Simulation summary

We ran SCAN+rVV10 on Cu₃Ni₃Sn₂ in P6̄m2 (1 + 1 superlattice) and found that its calculated electronic band gap is 0.00 eV.
We ran HSE06 on Cu₂SnSTe₂ in Imm2 and found that its cell volume per atom is 25.8 Å3/atom.
We ran r²SCAN+rVV10 on NbMoNi₆ in P6̄m2 (1 + 1 superlattice) (remark: doubtful: it includes the strain energy of another functional's geometry) and found that its heat of formation is -0.12 eV per atom.
We ran r²SCAN on CoPdB₂ in Pmc2₁ (1 + 1 superlattice) and found that its electronic DOS in a window of about ±0.4 eV centered on the Fermi energy is 0.475 states/eV per atom, its Voigt–Reuss–Hill shear modulus is 88.77 GPa, its polycrystalline Young's modulus (Hill) is 237.1 GPa, its frequency of the highest optical mode at Γ in the computed cell is 813.1 cm-1, its polycrystalline Poisson's ratio ν (Hill average) is 0.335 and its longitudinal wave speed cL in a polycrystal is 6.473 km s⁻¹.